Simulation summary

| formula | symmetry | case | theory | remark | result |
|---|---|---|---|---|---|
| Ge5N16Si7 | P1 | point defect Al_Ge (site 1 of 5), 1 out of 5 | GGA-PBEsol | doubtful | net spin moment of the cell 0.499 μB; largest spin moment on one atom 0.103 μB |
| rutile magnesium fluoride | - | point defect Au_Mg, +1.5% (001) epitaxial strain, dopant fraction 1/8 | AM05 | - | net spin moment of the cell 1 μB; largest spin moment on one atom 0.612 μB |
| cubic lanthanum oxide | - | point defect Ti_La (site 2 of 2), 1 out of 16 | LDA | - | net spin moment of the cell 0.933 μB; largest spin moment on one atom 0.877 μB |
| α-lithium iodate | - | point defect W_I, 1 out of 6 | LDA | doubtful: the moment doesn't fit the electron count, so bands are partly filled on this k-mesh | net spin moment of the cell 0.809 μB; largest spin moment on one atom 0.089 μB |
| Bi2O2Se | I4/mmm | N substituting for O, 1 in 10 | LDA | doubtful: the moment doesn't fit the electron count, so bands are partly filled on this k-mesh | net spin moment of the cell 0.858 μB; largest spin moment on one atom 0.111 μB |
| Co5O8 | F-43m | point defect Cu_Co (4-fold site), 1 out of 10 | r²SCAN | - | net spin moment of the cell 7.992 μB; largest spin moment on one atom 2.823 μB |
| HfO8Ti3 | P2/m | substitutional vanadium on the titanium site (site 1 of 2), 1 out of 6 | GGA-PBEsol | doubtful | net spin moment of the cell 1 μB; largest spin moment on one atom 0.926 μB |
| thortveitite-type magnesium pyroarsenate | - | neutral point defect O_i, supercell of 33 atoms | r²SCAN | - | net spin moment of the cell 2 μB |
| SnGeSi6 | R3m | neutral Sn vacancy, 32-atom cell | r²SCAN | doubtful: the moment doesn't fit the electron count, so bands are partly filled on this k-mesh | net spin moment of the cell 1.407 μB; largest spin moment on one atom 0.162 μB |
| S4TiZr | P-3m1 | point defect Nb_Zr, 1 out of 4 | HSE | doubtful | net spin moment of the cell 0.500 μB; largest spin moment on one atom 0.169 μB |
| MoO6W | P4mm | point defect Ta_W, 1 out of 4 | r²SCAN | doubtful | net spin moment of the cell 0.190 μB; largest spin moment on one atom 0.016 μB |
| Ga4In4SSe7 | P3m1 | point defect Zn_In (site 2 of 4), with 25% zinc | LDA | doubtful | net spin moment of the cell 0.142 μB; largest spin moment on one atom 0.025 μB |
| Ga3InS2Se2 | P3m1 | point defect Br_Se (site 1 of 2), with 12.5% bromine | r²SCAN+D3(BJ) | doubtful: the moment doesn't fit the electron count, so bands are partly filled on this k-mesh | net spin moment of the cell 0.703 μB; largest spin moment on one atom 0.060 μB |
| SnSi5C6 | P3m1 | neutral Si vacancy (site 3 of 5), 48-atom cell | GGA-PBEsol | doubtful | net spin moment of the cell 0.214 μB; largest spin moment on one atom 0.080 μB |
| Mo2STe3 | P3m1 | neutral point defect v_S, supercell of 24 atoms | LDA | doubtful | net spin moment of the cell 0.124 μB; largest spin moment on one atom 0.041 μB |
| Mg2SSe | P-4m2 | P substituting for Se, 1 in 8 | r²SCAN | - | net spin moment of the cell 0.998 μB; largest spin moment on one atom 0.300 μB |
| As3In4P | R3m | neutral point defect v_In (site 4 of 4), supercell of 32 atoms | PBE+D3(BJ) | doubtful | net spin moment of the cell 0.295 μB; largest spin moment on one atom 0.059 μB |
| fergusonite YNbO4 | C2/c | N substituting for O (4-fold site), 12.5% N | WC | - | net spin moment of the cell 1 μB; largest spin moment on one atom 0.253 μB |
| In4TeSeS2 | P3m1 | P substituting for Se, under -1.5% of biaxial strain in the (0001) plane (on the ordered crystal's own axes), 1 in 4 | r²SCAN | doubtful: the moment doesn't fit the electron count, so bands are partly filled on this k-mesh | net spin moment of the cell 0.626 μB; largest spin moment on one atom 0.085 μB |
| CsSb2S4 | P-1 | neutral Cs vacancy, 28-atom cell | r²SCAN | - | net spin moment of the cell 0.999 μB; largest spin moment on one atom 0.295 μB |
| Cu2HfS4Zn | I-4 | neutral point defect Zn_Hf, supercell of 32 atoms | LDA | - | net spin moment of the cell 0.003 μB; largest spin moment on one atom 0.000 μB |
| AgAlLi2N2 | Pmn21 | neutral point defect v_Ag, supercell of 24 atoms | GGA-PBE | doubtful | net spin moment of the cell 0.499 μB; largest spin moment on one atom 0.106 μB |
| MgScGaO4 | Imma | neutral Ga vacancy, 28-atom cell | GGA-PBEsol | - | net spin moment of the cell 2.998 μB; largest spin moment on one atom 0.391 μB |
| cubic spinel germanium nitride | - | point defect Al_Ge (4-fold site), 1 out of 12 | LDA | doubtful: the moment doesn't fit the electron count, so bands are partly filled on this k-mesh | net spin moment of the cell 0.855 μB; largest spin moment on one atom 0.062 μB |
| Ba2AlTaO6 | Fm-3m | Zn substituting for Al, 1 in 4 | GGA-PBEsol | doubtful | net spin moment of the cell 0.994 μB |
| GeN4Si2 | Cc | point defect Sb_Ge, 1 out of 4 | GGA-PBEsol | - | net spin moment of the cell 0.926 μB; largest spin moment on one atom 0.161 μB |
| NiO | R-3m | neutral O vacancy, 28-atom cell | vdW-DF-cx | - | net spin moment of the cell 0.000 μB; largest spin moment on one atom 1.270 μB |
| theta-Al2O3 | C2/m | neutral F interstitial, 30-atom cell | GGA-PBE | - | net spin moment of the cell 0.999 μB; largest spin moment on one atom 0.213 μB |
| h-magnesium oxide | P63/mmc | neutral point defect v_Mg, supercell of 32 atoms | GGA-PBE | doubtful: the moment doesn't fit the electron count, so bands are partly filled on this k-mesh | net spin moment of the cell 1.894 μB; largest spin moment on one atom 0.269 μB |
| CrGeTe3 | - | point defect Fe_Cr in a sheet, 1 out of 6 | GGA-PBE | - | net spin moment of the cell 16 μB; largest spin moment on one atom 2.836 μB |
| BiClO4Sc2 | P4/mmm | point defect P_O, with 25% phosphorus | GGA-PBE | doubtful: the moment doesn't fit the electron count, so bands are partly filled on this k-mesh | net spin moment of the cell 0.502 μB; largest spin moment on one atom 0.138 μB |
| Al3GaO6 | R3 | point defect Pb_Al (site 2 of 3), 1 out of 12 | GGA-PBE | - | net spin moment of the cell 0.996 μB; largest spin moment on one atom 0.269 μB |